Calculated properties

crystal  system  functional  remark  result
otherwise H-passivated (111) surface of Si  band of the Si-Si stretch of SiH3 bonded to Si (mixed with the motion of the slab's own bonds; one mode per cell) at the reacting site after the step SiH4(g) → SiH3* + H* (at two neighbouring top atoms (bare Si and bare Si)), 1.2 nm² cell  rev-vdW-DF2  the product may have lower forms  harmonic wavenumber 444 cm-1
a-SiO2 surface at a coverage of 4.1 OH/nm²  band of the antisymmetric C-H stretch of CH3 bonded to Si (2 modes per cell) at the reacting site after the step O-H* + SiMe2(NMe2)2 → O-SiMe(NMe2)2* + CH4, 1.5 nm² cell  r2SCAN+rVV10  such values missed their lab check in r2SCAN+rVV10; one small patch, and a learned potential made the glass; the product may have lower forms  harmonic wavenumber (intensity-weighted mean) 3102 cm-1; anharmonic wavenumber (Morse estimate) 2976 cm-1; harmonic wavenumber with D in place of H 2294 cm-1